At the r²SCAN+SOC level, SrMg$_{2}$In$_{6}$ (Immm, No. 71) shows a N(E) within ~0.2 eV of E$_{F}$ of 0.324 states/eV per atom.

At the MACE-MPA-0 (machine-learned potential) level, the $\mathrm{Nb_{Ta}}$ defect in Ta$_{3}$W$_{5}$ (Im$\bar{3}$m, No. 229) (1 out of 12) shows a substitution energy E$_{sub}$ of 0.15 eV.

At the DFT-LDA level, the (11$\bar{2}$0) facet of La$_{3}$GeS$_{2}$ (P$\bar{3}$m1, No. 164) (film 6.4 angstroms in thickness) (remark: doubtful: it includes the strain energy of another functional's geometry) shows a surface energy of 1.25 J/m².

At the r²SCAN+SOC level, the $\mathrm{Al_{Zn}}^{0}$ defect in Ag$_{3}$Zn$_{3}$Al (P6$_{3}$/m, No. 176) (28 atoms per supercell) shows a N(E) within ~0.4 eV of E$_{F}$ of 0.237 states/eV per atom.

At the HSE06 hybrid DFT level, Nb substituting for Zr in Zr4AuAs (P4/mcc) (1 in 16) shows a substitution energy E$_{sub}$ of 0.69 eV.

According to SOGGA, Zr$_{6}$CO (R32, No. 155) has a N(E) within ~0.4 eV of E$_{F}$ of 0.798 states/eV per atom.

At the r²SCAN+D3(BJ) level, W$_{5}$S$_{7}$Se$_{3}$ (Cm, No. 8) shows an a-axis lattice constant of 12.78 Å, a b of 3.208 Å, a c-axis length of 14.48 Å, a ρ of 8.134 g/cm³, a mean NN distance of 2.425 Å and a lattice angle β of the conventional cell of 108.3 deg.

At the DFT (PBEsol) level, Sr2NiCu (R3m) shows a cell volume per atom of 28.8 A^3/atom.

According to r2SCAN meta-GGA, the (110) surface of Ba5AuAg4 (P4/mmm) (8.5 Å film) has a N(E) within ~0.2 eV of E$_{F}$ of 0.970 states/eV per atom.

According to r2SCAN meta-GGA, the $\mathrm{C_{N}}$ defect in Zr$_{3}$GeN (Cmcm, No. 63) (1 out of 6) has a N(E) within ~0.4 eV of E$_{F}$ of 0.449 states/eV per atom.

At the HSE06 hybrid DFT level, the (001) facet of tetragonal CeNbO$_{4}$ (film 5.6 angstroms in thickness) shows a magnetic moment of 0.17 μB per atom.

At the DFT (PBEsol) level, the (110) facet of CrIrAl$_{2}$ (Fm$\bar{3}$m, No. 225) (film 4.2 angstroms in thickness) shows a N(E) within ~0.2 eV of E$_{F}$ of 0.613 states/eV per atom, a spin polarisation in the vicinity of the Fermi level of 11.74 % and a largest on-site spin moment of 3.428 μB.

According to rev-vdW-DF2, Pb substituting for Sn in Sr2Rh3Sn (R-3m) (1 in 4) has a N(E) within ~0.4 eV of E$_{F}$ of 0.749 states/eV per atom.

According to r2SCAN meta-GGA, Fe3Si4 (C2/m) has a N(E) within ~0.2 eV of E$_{F}$ of 0.485 states/eV per atom, a spin polarisation in the vicinity of the Fermi level of -14.52 % and a largest on-site spin moment of 1.860 μB.

According to DFT (PBEsol), Pb$_{4}$CdS$_{5}$ (Immm, No. 71) has a cell volume per atom of 24.5 A^3/atom.

At the DFT (PBEsol) level, the $\mathrm{Au_{Pt}}$ defect in PtNiGe$_{2}$ (P2$_{1}$/m, No. 11) (Au doping level: 25%) shows a N(E) within ~0.4 eV of E$_{F}$ of 0.352 states/eV per atom.

At the HSEsol+SOC level, YSc$_{2}$S$_{3}$ (P$\bar{3}$m1, No. 164) shows a N(E) within ~0.2 eV of E$_{F}$ of 0.424 states/eV per atom.

According to PET-OMat-S (machine-learned potential), CuAg3Zn2Ge2Se8 (C2) has a G$_{Hill}$ of 18.84 GPa, a Hill Young's modulus E$_{H}$ of 50.34 GPa, a largest normal-mode wavenumber at the simulation cell's Brillouin-zone center of 250.3 cm⁻¹, an E$_{mix}$ (ref. Ag$_{2}$ZnGeSe$_{4}$ and Cu$_{2}$ZnGeSe$_{4}$, both I$\bar{4}$2m) of 7.332 meV atom⁻¹, an isotropic Poisson ratio (VRH) of 0.336 and a longitudinal sound speed in the polycrystalline material of 3.762 km s⁻¹.

At the SevenNet-l3i5 (machine-learned potential) level, W2GeSi3 (Immm) shows an incompressibility of 220 GPa.

At the r2SCAN meta-GGA level, a neutral Au vacancy (next to 6 Ag and 6 Au) in Au2Ag (I41/amd) (24-atom cell, Ag-rich) shows a formation energy of 0.72 eV.

At the DFT (PBEsol) level, the (010) facet of CdZn$_{3}$S$_{3}$Se (Cm, No. 8) (film 5.9 angstroms in thickness) shows a surface energy of 0.44 J/m².

At the DFT (PBEsol) level, the $\mathrm{Pt_{Pd}}$ defect in Co$_{5}$Pd (P$\bar{3}$m1, No. 164) (Pt doping level: 12.5%) shows a N(E) within ~0.4 eV of E$_{F}$ of 0.987 states/eV per atom, a spin polarisation in the vicinity of the Fermi level of -48.85 %, a total spin magnetic moment of the cell of 67.44 μB and a largest on-site spin moment of 1.830 μB.

According to r2SCAN meta-GGA, the $\mathrm{H_{i}}^{0}$ defect in TiTaRuAl$_{5}$ (P4/mmm, No. 123) (32 atoms per supercell) has a largest host-atom relaxation distance of 0.105 Å.

At the r²SCAN+SOC level, the $\mathrm{Ta_{Ti}}$ defect (5-fold site) in Ti$_{5}$P$_{3}$ (P6$_{3}$/mcm, No. 193) (1 out of 20) (remark: doubtful: it includes the strain energy of another functional's geometry) shows a substitution energy E$_{sub}$ of 0.79 eV.

At the r²SCAN+SOC level, the (10-10) surface of HfMo2N3 (P6322) (8.7 Å film) shows a N(E) within ~0.2 eV of E$_{F}$ of 0.458 states/eV per atom.

At the BEEF-vdW level, WRuNiSi$_{3}$ (R3m, No. 160) (remark: doubtful: it includes the strain energy of another functional's geometry) shows an enthalpy of formation of -0.09 eV per atom.

At the DFT (PBEsol) level, Nb substituting for Ta in L12 TaIr3 (Pm-3m) (1 in 8) shows a substitution energy E$_{sub}$ of 0.24 eV.

At the TM level, an isolated sheet of VTeSe$_{4}$ shows an EA of 4.81 eV.

At the DFT (PBEsol) level, the (001) surface of Pt2Cu5 (C2/c) (6.8 Å film) shows a surface energy of 2.20 J/m².

At the HSE06 hybrid DFT level, the (110) facet of MgYSc$_{4}$ (P4/mmm, No. 123) (film 9.4 angstroms in thickness) shows a N(E) within ~0.2 eV of E$_{F}$ of 1.100 states/eV per atom.

According to BLYP, CaPtAl$_{3}$ (Fmm2, No. 42) has a cell volume per atom of 20.9 A^3/atom.

According to PET-OMAD-S (machine-learned potential), HfTi$_{2}$N$_{2}$ (Immm, No. 71) has an enthalpy of formation of -1.71 eV per atom.